{"formula": "NiCu2Al", "sg": "I4/mmm, no. 139", "case": "(100) slab, film thickness 7.0 Å", "xc": "DFT-PBEsol", "work function [eV]": 4.61}
{"formula": "Ta2Mo3", "sg": "R-3m, no. 166", "case": "(0001) slab, film thickness 18.5 Å", "xc": "HSE12s", "work function [eV]": 3.73}
{"formula": "Zr3CoGe2", "sg": "Pnma, no. 62", "case": "(100) slab, film thickness 5.3 Å", "xc": "DFT-PBEsol", "work function [eV]": 4.07}
{"formula": "BeOsSi", "sg": "I4mm", "case": "(100) surface, 8.9 Å film", "xc": "DFT-r2SCAN", "work function [eV]": 4.52}
{"formula": "Nb3W", "sg": "R-3m", "case": "(0001) surface, 4.6 Å film", "xc": "SCAN+rVV10", "work function [eV]": 3.66}
{"formula": "PtSbSe", "sg": "Pmn2_1, no. 31", "case": "(010) slab, film thickness 15.5 Å", "xc": "BEEF-vdW", "work function [eV]": 4.48}
{"formula": "Ni6In2SnSb", "sg": "P-6m2", "case": "(11-20) surface, 8.3 Å film", "xc": "DFT-PBEsol", "work function [eV]": 4.66}
{"formula": "ordered Hf0.5Zr0.25Ti0.25N", "sg": "C2/m, no. 12", "case": "(010) slab, film thickness 7.9 Å", "xc": "DFT-PBEsol", "work function [eV]": 3.32}
{"formula": "Sb4STe5", "case": "neutral Sb vacancy (site 3 of 4) in a sheet, 20-atom cell", "xc": "TASK", "remark": "doubtful", "work function [eV]": 5.26}
{"formula": "Rh6Zn5B", "sg": "Immm, no. 71", "case": "(001) slab, film thickness 18.4 Å", "xc": "vdW-DF2", "work function [eV]": 5.00}
{"formula": "Zr2Ti2C3", "sg": "C2/m", "case": "(001) surface, 15.8 Å film", "xc": "HSEsol", "work function [eV]": 3.41}
{"formula": "RhCoNiAl3", "sg": "P3m1", "case": "(11-20) surface, 4.1 Å film", "xc": "DFT-PBEsol", "work function [eV]": 4.79}
{"formula": "TiFe2Al5", "sg": "I4/mmm, no. 139", "case": "(100) slab, film thickness 5.9 Å", "xc": "DFT-r2SCAN", "work function [eV]": 4.37}
{"formula": "SbNbSe4", "sg": "C2/m", "case": "sheet, 2 layers", "xc": "rev-vdW-DF2", "work function [eV]": 5.48}
{"formula": "TiRh2", "case": "(010) film, about 12 Å thick, with Ta for the outermost Ti", "xc": "v2-sregTM", "work function [eV]": 4.97}
{"formula": "HfNi2B2", "sg": "I4/mmm, no. 139", "case": "(100) slab, film thickness 6.8 Å", "xc": "DFT-PBEsol", "work function [eV]": 4.57}
{"formula": "FePt2", "case": "(10-10) film, about 13 Å thick", "xc": "HISS", "work function [eV]": 4.90}
{"formula": "MgNi2Si2", "case": "(100) film, about 11 Å thick (on the ordered crystal's own axes)", "xc": "DFT (LDA)", "work function [eV]": 4.79}
{"formula": "TiCo8", "sg": "I4/mmm, no. 139", "case": "(100) slab, film thickness 11.2 Å", "xc": "DFT-PBEsol", "work function [eV]": 4.56}
{"formula": "ZrRh5Al4", "case": "slab model of the (101) surface, thickness: approx. 9 Å, indexing: ordered cell", "xc": "HSEsol", "work function [eV]": 3.74}
{"formula": "PtNi3Si4", "sg": "P2_1/m, no. 11", "case": "(010) slab, film thickness 6.8 Å", "xc": "DFT-HSE06", "work function [eV]": 4.82}
{"formula": "PtCu4", "sg": "I4/mmm, no. 139", "case": "(101) slab, film thickness 10.8 Å", "xc": "DFT-r2SCAN", "work function [eV]": 4.74}
{"formula": "Y3C", "sg": "R-3m", "case": "(11-20) surface, 5.3 Å film", "xc": "r2SCAN+SOC", "work function [eV]": 2.97}
{"formula": "Sc5SiSe4", "sg": "I4/m", "case": "(100) surface, 17.1 Å film", "xc": "DFT-PBEsol", "work function [eV]": 3.16}
{"formula": "MgLaCuZn", "sg": "F-43m, no. 216", "case": "(110) slab, film thickness 12.2 Å", "xc": "HISS", "work function [eV]": 2.97}
{"formula": "Mg2LaAu4Zn", "sg": "R-3m, no. 166", "case": "(11-20) slab, film thickness 6.8 Å", "xc": "DFT-PBEsol", "work function [eV]": 3.95}
{"formula": "Ta2WMo6", "case": "slab model of the (100) surface, ≈12-Å-thick layer with the outermost Mo substituted by Nb, indices in the ordered crystal's lattice basis", "xc": "DFT-PBEsol", "work function [eV]": 3.66}
{"formula": "W2B3", "sg": "Imm2", "case": "(100) surface, 6.1 Å film", "xc": "N12", "work function [eV]": 4.85}
{"formula": "BaSrPtGe", "sg": "R3m, no. 160", "case": "(11-20) slab, film thickness 8.8 Å", "xc": "DFT-r2SCAN", "work function [eV]": 2.62}
{"formula": "RhPd5", "sg": "Cmmm, no. 65", "case": "(010) slab, film thickness 17.4 Å", "xc": "rMS-RPBEl", "work function [eV]": 4.81}
{"formula": "Cs2LiFeCl6", "case": "slab model of the (110) surface, thickness ≈ 14 Å, Br substituted for the outermost Cl", "xc": "DFT (LDA)", "remark": "doubtful", "work function [eV]": 5.74}
{"formula": "W2MoCo3", "sg": "Pmm2, no. 25", "case": "(110) slab, film thickness 4.3 Å", "xc": "AM05", "work function [eV]": 4.37}